Calculated properties

monoclinic HfO2 (P21/c), Lu on Hf's site next to Nb on Hf's site, charge +1, spin 1/2, about C1 symmetry, nucleus: O with 3 Hf at 2.06 to 2.16 Å, 2.65 Å from the atom with the most spin by DD-PBE0 on HSE06 geometries => isotropic part of the ¹⁷O hyperfine tensor -11.8 MHz, ¹⁷O anisotropic HFCC A_aniso (A∥ = A_iso + 2A_aniso) -13.2 MHz, spin-up minus spin-down electron count in the atom's Voronoi cell 0.077 electrons